First-principles data

Ca₄V₂O₉ [P6₃/m]
functional: r2SCAN meta-GGA
magnetization M: 0.00 μB per atom

BaSnHf₂O₆ [Amm2], +1% uniaxial strain along [100]
functional: DFT (PBE)
E_strain: 1.050 meV per atom
uniaxial stress (+ tensile, − compressive): 2.355 GPa

Ba₂MnSnO₆ [P3̄m1], +1% uniaxial strain along [0001]
functional: RPBE
magnetization M: 0.30 μB per atom

Na₂CoGaO₄ [P3̄m1]
functional: DFT (PBEsol)
harmonic average of the effective mass of holes over crystal directions: 7.045 m_e

ordered Al₁.₇₅In₀.₂₅NP [Cm]
functional: HSE06 hybrid DFT
computed VBM–CBM gap: 1.11 eV

ordered Cd₀.₈Zn₀.₂Te [Imm2], -3% biaxial strain in the (001) plane
functional: CHGNet 0.3.0+D3(BJ) (machine-learned potential)
volume: 33.1 Å³ per atom

Cs₂Ni₃SnF₁₂ [R3̄m]
functional: PBE+U
magnetization M: 0.11 μB per atom

BN, atomically thin sheet, +2% biaxial strain in its plane
functional: r2SCAN meta-GGA
remark: without LO-TO splitting
top zone-centre optical mode: 1254 cm^-1